Q: What does PBE+D3(BJ) give for a free-standing 2D crystal of ordered GaTe<sub>0.5</sub>Se<sub>0.5</sub> (P-3m1) (N = 3 layers)?
A: The mean nearest-neighbor separation is 2.513 Å, the thickness between the outermost atoms is 21.16 Å and the average interlayer spacing is 8.129 Å.

Task: estimate the DFT-PBE result for IrO<sub>4</sub>Ti (1 0 0) (Cmmm) (9.6 Å thick film).
Answer: workfunction 5.81 eV

Q: What does DFT (r2SCAN) give for Se substituting for S (site 1 of 3) in NbSn2S6 (P-3m1) (1 in 24) (remark: doubtful: it includes the strain energy of another functional's geometry)?
A: The substitution energy E<sub>sub</sub> is 0.25 eV.

Task: estimate the DFT-PBE result for B incorporated on the Si sublattice (B<sub>Si</sub>) in N<sub>2</sub>SiZn (R3m) (14.3% B doping).
Answer: cell length a 3.046 Å, unit-cell edge length c 15.61 Å, mean dopant–nearest-neighbour distance 1.426 Å and ΔV/V (per-atom volumes) -3.170 %